First-principles data

Calculations on the reaction MoH2Cp2* + H* → MoH2(Cp)* + CpH* on Mo(321) with RPBE//rev-vdW-DF2 (remark: only an estimate, as no saddle converged) yield a ΔE‡ from the separately adsorbed reactants of 1.90 eV.
Calculations on the reaction Ir(C2H5)Cl2* + H* → IrCl2* + C2H6* on Ir(111) with optB88-vdW//rev-vdW-DF2 (remark: the same calculation in rev-vdW-DF2 missed its lab check) yield a ΔE‡ from the separately adsorbed reactants of 0.69 eV.